[r2SCAN] LaP5O14 (lanthanum pentaphosphate) (P21/c), at 300 K: lattice thermal conductivity along the a axis = 1.9 W/m-K, κL along b = 0.64 W/m-K, lattice part of the thermal conductivity along c = 1.3 W/m-K
[r2SCAN] Ti5Au (Cmmm), 197Au Mössbauer resonance: QS(Au) = 0.78 mm/s, zz component of the Au electric-field-gradient tensor in its principal axis system = 6.78 ×10²¹ V/m², EFG asymmetry parameter η at the Au site = 0.70
[r2SCAN+rVV10] Hg2SiO4 (Fddd): zz component of the Hg electric-field-gradient tensor in its principal axis system = -51.0 ×10²¹ V/m², EFG asymmetry parameter η at the Hg site = 0.22, abs(CQ) for Hg = 478 MHz, highest Hg NQR frequency = 241 MHz, EFG asymmetry parameter η at the Si site = 0.25
[r2SCAN+rVV10] LaSbTe (Pnma): EFG asymmetry parameter η at the Sb site = 0.10
[r2SCAN] BaYAuS3 (Cmcm): EFG asymmetry parameter η at the Ba site = 0.16
[r2SCAN+rVV10] Rb3LaNp2Te6 (C2/m): average net Bader charge per Rb atom = 0.78 e, average net Bader charge per La atom = 1.76 e, average net Bader charge per Np atom = 1.69 e, average net Bader charge per Te atom = -1.25 e
[r2SCAN] P2Te2O9 (Cc): electron polaron coupling constant α = 6.34
[r2SCAN+rVV10] Sr4AsSe2 (Cmcm): Sr–Se nearest-neighbor distance = 3.04 Å, Sr–As nearest-neighbor distance = 3.15 Å